First-principles data

Q: What does GW (G0W0@HSE06) give for HfP2O6ClF (P3m1)?
A: The calculated bandgap energy is 8.65 eV.

Task: estimate the DFT-HSE06 result for the (001) surface of LuBiO4 (P2/c) (10.8 Å film).
Answer: calculated bandgap energy 2.34 eV

Task: estimate the PBEsol+DMFT result for the (1 1 0) facet of orthorhombic Fe5Pt4Ni (Pmmm, No. 47) (thickness t = 4.3 Å).
Answer: calculated bandgap energy 0.00 eV

Q: What does mBEEF give for tetragonal CaY2GaO (P4/mmm, No. 123)?
A: The calculated bandgap energy is 0.00 eV.

Q: What does DFT-HSE06 give for the (0 0 1) facet of monoclinic Pt8PdAl2 (C2/m, No. 12) (thickness t = 11.9 Å)?
A: The calculated bandgap energy is 0.00 eV.

Task: estimate the DFT-HSE06 result for the (0 0 1) facet of monoclinic La5Ga2 (C2/c, No. 15) (thickness t = 13.0 Å).
Answer: calculated bandgap energy 0.00 eV

Q: What does DFT-HSE06 give for a (001) thin film of Ba2PdGa2 (thickness: approx. 11 Å, indexing: ordered cell, substitution: In for outermost Ga)?
A: The calculated bandgap energy is 0.00 eV.

Q: What does DFT-HSE06 give for tetragonal CeRuAsO (P4/nmm, No. 129)?
A: The calculated bandgap energy is 0.00 eV.

Task: estimate the DFT-PBEsol result for the (1 1 1) facet of L12 TiAl3 (thickness t = 9.1 Å).
Answer: calculated bandgap energy 0.00 eV
When bulk TiAl3 (phase not stated) is measured, the band gap is 0 eV (metallic, no gap).

Q: What does DFT-HSE06 give for the (11-20) facet of rhombohedral SrCaNI (R-3m, No. 166) (thickness t = 9.6 Å)?
A: The calculated bandgap energy is 1.78 eV.

Task: estimate the optB86b-vdW result for the (1 0 0) facet of tetragonal Li2PbGeSe4 (I-42m, No. 121) (thickness t = 10.3 Å).
Answer: calculated bandgap energy 1.56 eV

Q: What does DFT-HSE06 give for the (0 0 1) facet of orthorhombic Hf6Fe5Ni (Immm, No. 71) (thickness t = 13.2 Å)?
A: The calculated bandgap energy is 0.00 eV.